Computed values

r2SCAN ΔSCF on r2SCAN+rVV10 geometries run on α-cristobalite SiO2(101) slab with single (Q3) silanols at a coverage of 4.9 nm⁻², C atom (in C4H13HfN2O; bonded to 3 H and N; C-N 1.45 Å) of the adsorbed product of the step O-Hf(C5H5)(NMe2)2* + H2O → O-Hf(NMe2)2(OH)* + CpH (earlier: HfCp(NMe2)3 binds at O-H and loses NMe2 as HNMe2), adsorption density 0.61 nm⁻² (remark: not checked against measurements; the product may have lower forms) finished: C 1s core-level shift (CLS) from the C site with 3 H and one N as bonded neighbors in gas-phase Hf(C5H5)(NMe2)3 = 0.77 eV, initial-state contribution to the C 1s core-level shift relative to C bonded to 3 H and N in gas-phase HfCp(NMe2)3 = 1.15 eV, electronic relaxation component of the C 1s core-electron binding energy (CEBE) shift from C coordinated by 3 H and one N in gas-phase (C5H5)Hf[N(CH3)2]3 = -0.38 eV